## arsenic(III) sulfide (As₂S₃), two-dimensional structure, +1% uniaxial strain in its plane, at right angles to a shortest lattice vector
SCAN results
CBM depth below vacuum: 3.84 eV

## BiCuCl₄, two-dimensional structure
HSE results
CBM depth below vacuum: 3.88 eV

## GST124 (GeSb₂Te₄), two-dimensional structure, +4% uniaxial strain along a shortest lattice vector
rSCAN results
remark: doubtful
CBM depth below vacuum: 4.59 eV

## SnZrS₄, two-dimensional structure, +3% uniaxial strain in its plane, at right angles to a shortest lattice vector
HSE06@PBE results
CBM depth below vacuum: 6.08 eV

## indium monoselenide (InSe), two-dimensional structure, +2% uniaxial strain along a shortest lattice vector
GGA-PBE results
CBM depth below vacuum: 3.99 eV

## Ge₂Bi₃SbTe₈, two-dimensional structure, +3% biaxial strain in its plane
GGA-PBE results
CBM depth below vacuum: 4.56 eV

## InGaS2, sheet, +0.5% biaxial strain in its plane
HSE results
remark: doubtful
CBM depth below vacuum: 4.06 eV

## Sb₃GaSe₄Te₂, two-dimensional structure
GGA-PBE results
remark: doubtful
CBM depth below vacuum: 4.62 eV

## ZrHfS₄, two-dimensional structure
GGA-PBE results
CBM depth below vacuum: 5.23 eV

## SnGeSe₂, two-dimensional structure, +1.2% biaxial strain in its plane
PW91 results
remark: doubtful
CBM depth below vacuum: 3.76 eV

## lead(II) selenide (PbSe), two-dimensional structure, -1.2% biaxial strain in its plane
GGA-PBE results
CBM depth below vacuum: 3.17 eV

## MoSeTe, two-dimensional structure
DFT-LDA results
remark: doubtful
CBM depth below vacuum: 3.68 eV

## tin monoselenide (SnSe), two-dimensional structure
HSE06@PBE results
CBM depth below vacuum: 3.20 eV

## GeSSe, sheet, +2.4% uniaxial strain in its plane, at right angles to a shortest lattice vector
HSE results
remark: doubtful
CBM depth below vacuum: 5.59 eV

## PbBr2, sheet, +2.4% biaxial strain in its plane
HSE06@PBE results
CBM depth below vacuum: 4.04 eV

## GeSb₂SeTe₃, two-dimensional structure, +0.5% uniaxial strain along a shortest lattice vector
DFT-LDA results
remark: doubtful
CBM depth below vacuum: 5.01 eV